Calculated properties

r²SCAN run on Ir2CoAl3 (C2/m, No. 12), +2.4% [010] uniaxial strain finished: computed E_gap = 0.00 eV
WC run on tetragonal perovskite PbTiO3 finished: computed E_gap = 1.66 eV
PBEsol run on Ga2Al3P4As (R3m, No. 160) finished: mass density = 3.346 g cm⁻³, mean nearest-neighbor separation = 2.372 angstrom, unit-cell parameter a = 3.889 angstrom, unit-cell edge length c = 47.64 angstrom, average nearest-neighbor distance at the 4-coordinate Ga site = 2.381 angstrom
PBE+D3(BJ) run on Hf2CS2 (I4/mmm, No. 139) finished: C44 = 9.57 GPa